* MgZnF4(100) (Cmmm, #65), 6.7 Å film: SevenNet-l3i5+D3(BJ) (machine-learned potential) surface energy per unit area 0.61 J m⁻²
* TiVO4 (I-4m2, #119): r²SCAN electronic density of states near the Fermi level (within about 0.2 eV) 0.546 states/eV per atom, spin polarization around the Fermi energy 99.99 %, largest local spin magnetic moment μ_spin 0.857 Bohr magnetons
* CdZn3S2Se2 (P3m1, #156), substitutional P on the S site (P_S) (next to 4 Zn), 1 in 8: HSE06 theoretical widest DOS gap near the Fermi level E_F 1.911 eV, theoretical energy separation between the highest filled and lowest empty states 0.000 eV
* Ni6Cu2AgIn3 (P-6m2, #187): PBEsol theoretical band-gap energy 0.00 eV
* In2GaAlO6 (P-6m2, #187), substitutional Zn on the Ga site (Zn_Ga), 1 in 4: PBEsol theoretical widest DOS gap near the Fermi level E_F 1.795 eV, theoretical energy separation between the highest filled and lowest empty states 0.000 eV
* WIrO4 (I41md, #109): LDA electronic density of states near the Fermi level (within about 0.4 eV) 0.444 states/eV per atom
* TaNbN2 (P-6m2, #187): r²SCAN unit-cell edge length a 2.959 angstrom, c 5.604 angstrom
* Bi2Sb2Se3Te3 (Pm, #6): r²SCAN0 theoretical band-gap energy 1.48 eV